DFT results

With SevenNet-0+D3(BJ) (machine-learned potential), we obtain for W2S3Se in P-3m1 (remark: without LO-TO splitting) a highest phonon wavenumber at q = 0 (without LO–TO splitting) of 404 1/cm. With SevenNet-0 (machine-learned potential), we obtain for Ni3Si5As in #156 (remark: without LO-TO splitting) a highest phonon wavenumber at q = 0 (without LO–TO splitting) of 381 1/cm. With EAM (force field), we obtain for Al2Co in #139 (remark: without LO-TO splitting) a highest phonon wavenumber at q = 0 (without LO–TO splitting) of 286 1/cm. Calculations on a two-dimensional crystal of germanium monosulfide with BLYP (remark: without LO-TO splitting) yield a highest phonon wavenumber at q = 0 (without LO–TO splitting) of 321 1/cm. With PET-OMat-S (machine-learned potential), we obtain for Al2Ta5C3 in #166 (remark: without LO-TO splitting) a highest phonon wavenumber at q = 0 (without LO–TO splitting) of 650 1/cm. Calculations on NaCuLu2O4 in I-4m2 with DFT-PBEsol (remark: without LO-TO splitting) yield a highest phonon wavenumber at q = 0 (without LO–TO splitting) of 481 1/cm. Calculations on In3GaSe4 in P3m1 with PET-OMat-S+D3(BJ) (machine-learned potential) (remark: without LO-TO splitting) yield a highest phonon wavenumber at q = 0 (without LO–TO splitting) of 253 1/cm. Calculations on titanium nitride fluoride in #216 (on the lattice of ZrNF) with DFT-PBEsol (remark: without LO-TO splitting) yield a highest phonon wavenumber at q = 0 (without LO–TO splitting) of 401 1/cm. Calculations on Mo3WS5Se3 in #6 (+3% uniaxial strain along [010]) with PBE+D3(BJ) (remark: without LO-TO splitting) yield a highest phonon wavenumber at q = 0 (without LO–TO splitting) of 433 1/cm. Calculations on ordered AlP0.5As0.5 in #160 with PET-OMat-S (machine-learned potential) (remark: without LO-TO splitting) yield a highest phonon wavenumber at q = 0 (without LO–TO splitting) of 408 1/cm. Calculations on CuAu-ordered Ga0.5Al0.5As (+1% uniaxial strain along [001]) with DFT (LDA) (remark: without LO-TO splitting) yield a highest phonon wavenumber at q = 0 (without LO–TO splitting) of 373 1/cm. Calculations on PdCo5GeSi5 in Pmm2 with MACE-MPA-0 (machine-learned potential) (remark: without LO-TO splitting) yield a highest phonon wavenumber at q = 0 (without LO–TO splitting) of 353 1/cm.